Calculated properties

GaSiGe2C3N (space group Pm)
functional: PET-OMAD-S (machine-learned potential)
formation energy: 0.0 eV/atom

HfPd2Cu(100) surface (space group Pmmn), 6.8 Å film
functional: PBEsol
surface energy: 1.8 J/m2

Mn2Ga2Se5 (space group P-3m1), 2D form, 1 layer
functional: HSE06
remark: not the ground state
largest spin moment on one atom: 4.596 μB

AuInSn(110) surface (space group F-43m), 9.3 Å film
functional: PBEsol
density of states within about 0.2 eV of the Fermi level: 0.318 states/eV per atom

LaPt4Zn6 (space group P-6m2), substitutional Au impurity at the Zn site (AuZn) (11-fold site), 1 in 18
functional: LDA
density of states within about 0.4 eV of the Fermi level: 0.370 states/eV per atom

MgCd2Hf3N6 (space group P31m)
functional: N12-SX
hole mass (harmonic mean over directions): 0.480 m_e

WIr2In(110) surface (space group P4/mmm), 16.1 Å film
functional: r2SCAN+SOC
work function: 4.7 eV

MnAl4(110) surface (space group I4/m), 4.4 Å film
functional: PBEsol+SOC
surface energy: 1.5 J/m2